| crystal | space group | case | functional | remark | result |
|---|---|---|---|---|---|
| YNi<sub>2</sub> | #227 | - | MGGAC | - | density of states within about 0.2 eV of the Fermi level 0.458 states/eV per atom |
| Ru<sub>3</sub>NiCo<sub>3</sub> | #160 | - | r2SCAN | - | density of states within about 0.2 eV of the Fermi level 1.102 states/eV per atom; spin polarisation near the Fermi level -5.61 %; largest spin moment on one atom 2.034 μB |
| TiFe4Zn | F-43m | +1.6% biaxial strain in the (110) plane | r2SCAN | doubtful | density of states within about 0.2 eV of the Fermi level 0.759 states/eV per atom; spin polarisation near the Fermi level -39.41 %; largest spin moment on one atom 2.166 μB |
| scandium monotelluride (ScTe) | #194 | (10-10) in-plane biaxial strain of +0.75% | HSE06 | - | density of states within about 0.2 eV of the Fermi level 0.434 states/eV per atom; energy relative to the unstrained cell 0.941 meV/atom; mean in-plane stress, positive in tension 0.791 GPa |